Simulation summary

When an orthorhombic (Pca2_1) Hf0.5Zr0.5O2(001) ferroelectric capacitor with Ti-terminated TiN(111) electrodes at zero bias (8 cation planes thick, ordered alloy, rock-salt TiN strained to fit the film, abrupt single-domain model, polarization counted from cubic fluorite, with 1/2 O added and 1/2 H added for each outermost cation at its top interface, polarized toward the top interface) is calculated with r²SCAN+rVV10 (remark: not checked against measurements), the normal component of the electric field within the film (negative if directed against the polarisation) is 0.3 MV/cm.

When a shorted capacitor of wurtzite Al0.67Sc0.33N (0001) between Mo(110) electrodes (8 cation planes thick, ordered alloy with zigzag chains of the rarer cation, bcc Mo strained to fit the film, abrupt single-domain model, with Pt in place of the metal of the electrode's first plane at its top interface, polarized away from the top interface) is calculated with r²SCAN+rVV10 (remark: not checked against measurements; an electrode reconstructed), the normal component of the electric field within the film (negative if directed against the polarisation) is -3.2 MV/cm.

When an orthorhombic (Pca2_1) ZrO2(001) ferroelectric capacitor with N-terminated HfN(111) electrodes at zero bias (8-cation-layer film, NaCl-type HfN coherently strained to it, single domain, atomically abrupt interfaces, cubic fluorite as the polarization reference) is calculated with RPBE on r²SCAN+rVV10 geometries (remark: not checked against measurements; an electrode reconstructed), the normal component of the electric field within the film (negative if directed against the polarisation) is 0.9 MV/cm.

When a shorted capacitor of polar (Pca21) Hf0.5Zr0.5O2 (111) between Ir(111) electrodes (6 cation planes thick, ordered alloy, fcc Ir strained to fit the film, abrupt single-domain model, polarization counted from cubic fluorite, with 1/2 O added for each outermost cation at its top interface, polarized toward the top interface) is calculated with LDA on r²SCAN+rVV10 geometries (remark: not checked against measurements), the normal component of the electric field within the film (negative if directed against the polarisation) is 2.6 MV/cm.

When the W/o-Hf0.5Zr0.5O2/W stack in short circuit ((001)-oriented Pca2_1 film, (110)-oriented metal) (8 cation planes thick, ordered alloy, bcc W strained to fit the film, abrupt single-domain model, polarization counted from cubic fluorite, with Zr in place of all the outermost cations at its top interface, polarized toward the top interface) is calculated with PBEsol on r²SCAN+rVV10 geometries (remark: not checked against measurements), the normal component of the electric field within the film (negative if directed against the polarisation) is 2.9 MV/cm.

When ferroelectric t-BaTiO3(001) (P4mm) between (001)-oriented silver plates with no voltage across them (BaO-terminated film of 17 cation planes between fcc Ag electrodes strained to fit it, abrupt single-domain) is calculated with self-consistent HSE06 on r²SCAN+rVV10 geometries (remark: not checked against measurements; sensitive to the k-mesh; a hybrid is unreliable in the metal), the normal component of the electric field within the film (negative if directed against the polarisation) is -2.6 MV/cm.

We ran r²SCAN+rVV10 on a shorted capacitor of wurtzite Al0.67Sc0.33N (0001) between Ti-ended TiN(111) electrodes (8 cation planes thick, ordered alloy with zigzag chains of the rarer cation, rock-salt TiN strained to fit the film, single domain, with Si in place of all the outermost cations at its top interface, polarized toward the top interface) (remark: not checked against measurements; the electrode is strained by up to 5.6%) and found that its normal component of the electric field within the film (negative if directed against the polarisation) is 7.1 MV/cm.

When an orthorhombic (Pca2_1) HfO2(001) ferroelectric capacitor with Hf-terminated HfN(111) electrodes at zero bias (8-cation-layer film, NaCl-type HfN coherently strained to it, single domain, atomically abrupt interfaces, cubic fluorite as the polarization reference) is calculated with r²SCAN+rVV10 (remark: not checked against measurements; the electrode is strained by up to 5.8%), the normal component of the electric field within the film (negative if directed against the polarisation) is 4.1 MV/cm.

We ran r²SCAN+rVV10 on a shorted capacitor of wurtzite Al0.67Sc0.33N (0001) on Pt(111) and under Ti(0001) (8 cation planes thick, ordered alloy with zigzag chains of the rarer cation, fcc Pt and hcp Ti strained to fit the film, single domain, polarized toward the top interface) (remark: not checked against measurements; an electrode reconstructed; an interface reacted) and found that its normal component of the electric field within the film (negative if directed against the polarisation) is -3.6 MV/cm.

We ran TASK on r²SCAN+rVV10 geometries on the Ru/o-ZrO2/Ru stack in short circuit ((111)-oriented Pca2_1 film, (0001)-oriented metal) (6 cation planes thick, hcp Ru strained to fit the film, abrupt single-domain model, polarization counted from cubic fluorite, with 1/2 O removed and 1/2 N added for each outermost cation at its top interface, polarized away from the top interface) (remark: not checked against measurements) and found that its normal component of the electric field within the film (negative if directed against the polarisation) is 2.5 MV/cm.

When a Pca2_1 Hf0.5Zr0.5O2(111) ferroelectric capacitor with Pt(111) electrodes under short-circuit boundary conditions (6 cation planes thick, ordered alloy, fcc Pt strained to fit the film, abrupt single-domain model, polarization counted from cubic fluorite, with Y in place of all the outermost cations and 1/2 O removed for each outermost cation at its top interface, polarized toward the top interface) is calculated with PBEsol on r²SCAN+rVV10 geometries (remark: not checked against measurements; an electrode reconstructed), the normal component of the electric field within the film (negative if directed against the polarisation) is 2.2 MV/cm.

We ran LDA on r²SCAN+rVV10 geometries on the Au/o-Hf0.5Zr0.5O2/Au stack in short circuit ((001)-oriented Pca2_1 film, (110)-oriented metal) (thickness = 8 cation planes, ordered alloy configuration, misfit strain applied to the fcc Au electrodes, abrupt interfaces and a single domain assumed, polarization w.r.t. nonpolar cubic fluorite) (remark: not checked against measurements; the electrode is strained by up to 6.0%; an electrode reconstructed) and found that its normal component of the electric field within the film (negative if directed against the polarisation) is 0.3 MV/cm.

We ran LDA on r²SCAN+rVV10 geometries on ferroelectric t-PbTiO3(001) (P4mm) between (001)-oriented rhodium plates with no voltage across them (film of 16 cation layers, bottom termination TiO2, top termination PbO, face-centred cubic Rh electrodes matched to the film lattice, ideal abrupt interfaces, single-domain, P directed toward the bottom interface) (remark: not checked against measurements; carriers spilled into the film in r2SCAN+rVV10, so barriers and fields reflect a pinned band edge, not the interface) and found that its normal component of the electric field within the film (negative if directed against the polarisation) is -3.7 MV/cm.

We ran RPBE on r²SCAN+rVV10 geometries on a shorted capacitor of polar (Pca21) HfO2 (001) between Ti-ended TiN(111) electrodes (8 cation planes thick, rock-salt TiN strained to fit the film, abrupt single-domain model, polarization counted from cubic fluorite, with 1/2 F added for each outermost cation at its top interface, polarized away from the top interface) (remark: not checked against measurements) and found that its normal component of the electric field within the film (negative if directed against the polarisation) is -0.3 MV/cm.